First-principles data

DFT-r2SCAN predicts that SrCaAl4O8 in Imm2 (at 300 K) has a lattice thermal conductivity of 3.5 W/(m K), an isotopically pure lattice thermal conductivity of 3.5 W/(m K), a lattice thermal conductivity in 100 nm grains of 2.8 W/(m K), a lattice thermal diffusivity of 1.5 mm²/s, an isochoric heat capacity of 2.26 MJ/(m³ K) and a heat capacity weighted anharmonic linewidth percent of frequency of 2.4.
DFT-r2SCAN predicts that CaTiN2 in Pmmn, #59 (at 300 K) has a lattice thermal conductivity (a) of 7.1 W/(m K), a lattice thermal conductivity (b) of 8.8 W/(m K) and a lattice thermal conductivity (c) of 7.0 W/(m K).